With r²SCAN+rVV10, we obtain for Ni3Sb2Te2 in Cm a formation energy of -0.21 eV per atom.

With DFT-r2SCAN, we obtain for pyrite-type nickel disulfide a formation energy of -0.43 eV per atom. When NiS2 (Pa-3) is measured, the formation enthalpy is -140 kJ/mol (298 K).

Calculations on Li2Zn3F8 in P4332 with DFT-r2SCAN yield a formation energy of -2.75 eV per atom.

Calculations on rhombohedral Al3GaCo3 in R-3m with DFT-r2SCAN yield a formation energy of -0.35 eV per atom.

Calculations on CuAu-I ordered InGaAs2 in P-4m2 with r²SCAN+rVV10 yield a formation energy of -0.38 eV per atom.

With r²SCAN+rVV10, we obtain for La3SnN in Pm-3m a formation energy of -1.19 eV per atom.

Calculations on ZrTiAs in I4/mmm with DFT-r2SCAN yield a formation energy of -1.10 eV per atom.

Calculations on melilite-type MgBa2Ge2O7 with DFT-HSE06 yield a formation energy of -2.47 eV per atom.